tetragonal calcium silicide CaSi2 (I41/amd) was studied in r²SCAN, where its average DOS within approximately ±0.4 eV of the Fermi level equals 0.262 states/eV per atom.
Within r²SCAN, a neutral Te antisite on the Sn site in orthorhombic Pb2Sn2Se3Te (Pmmm) (pure-element reservoirs, 32-atom supercell) (remark: doubtful) is found to have an E_form of 1.3 eV.
Within r²SCAN, orthorhombic Pd-Ag-Al compound Pd6AgAl2 (Fmmm) is found to have a bulk modulus B_0 of 164 GPa.
ScHfZr6 (Amm2) was studied in r²SCAN, where its lattice parameter a equals 5.124 angstrom, its lattice parameter b equals 6.501 angstrom and its cell parameter along the c axis equals 11.24 angstrom.
Within r²SCAN, a Cl-on-S substitution (site 3 of 3) in monoclinic Mg2Pb2S3Se (Pm) (site fraction 1/12) is found to have a substitution energy E_sub of 0.3 eV.
Within M06-SX, a neutral Se-site vacancy (next to 3 Ge and 3 Sn) in monoclinic Sn3Ge5Se2Te6 (Cm) (48-atom simulation cell) is found to have a theoretical max. energy gap near E_F of 0.306 eV and a theoretical HOMO-LUMO energy gap ΔE_HL of 0.306 eV.
orthorhombic SrCuO2 was studied in r²SCAN+SOC, where its average DOS within approximately ±0.4 eV of the Fermi level equals 0.177 states/eV per atom.
A (110)-oriented surface of tetragonal Ti-Mo-Sn compound TiMoSn (I4/mmm) (4.4 Å slab) was studied in GGA-PBEsol, where its average DOS within approximately ±0.2 eV of the Fermi level equals 1.210 states/eV per atom.
F substituting for O in AuO (I41/a) (1 in 16) was studied in HSE (remark: doubtful: a missing or small moment may come from starting with too little spin, or none), where its theoretical HOMO-LUMO energy gap ΔE_HL equals 0.000 eV.
The (110) surface of TaCu2Al (P4mm) (4.0 Å film) was studied in r²SCAN, where its average DOS within approximately ±0.2 eV of the Fermi level equals 0.687 states/eV per atom.
Within HSE, a neutral F-site vacancy (site 2 of 3) in monoclinic barium titanium fluoride BaTiF5 (C2/c) (42-atom simulation cell) is found to have a theoretical max. energy gap near E_F of 4.077 eV, a theoretical HOMO-LUMO energy gap ΔE_HL of 1.281 eV, a M_tot per cell of 7 μ_B and a highest spin magnetic moment among all atomic sites of 1.577 μ_B.
Bi substituting for Pb in AgPb2ClBr4 (C2/m) (1 in 6) was studied in vdW-DF-cx, where its M_tot per cell equals 0.999 μ_B and its highest spin magnetic moment among all atomic sites equals 0.558 μ_B.
Within DSH, a Ge-on-As substitution (site 3 of 4) in rhombohedral InAl4PAs4 (R3m) (site fraction 1/16) (remark: doubtful: the k-mesh, or the interpolation on it, may be too coarse) is found to have a theoretical max. energy gap near E_F of 1.227 eV, a M_tot per cell of 0.000 μ_B and a highest spin magnetic moment among all atomic sites of 0.000 μ_B.
A film with its surfaces parallel to the (001) planes of Ta-Nb compound TaNb2 (ca. 10 Å thick, outermost niobium exchanged for vanadium) was studied in HSE, where its average DOS within approximately ±0.2 eV of the Fermi level equals 0.768 states/eV per atom.
Within r²SCAN, monoclinic copper tin telluride Cu2SnTe3 (Cc) is found to have a theoretical bandgap energy of 0.0 eV.
A Br-on-Se substitution in rhombohedral palladium selenide Pd3Se2 (R3) (site fraction 1/14) was studied in HSE, where its substitution energy E_sub equals 1.0 eV.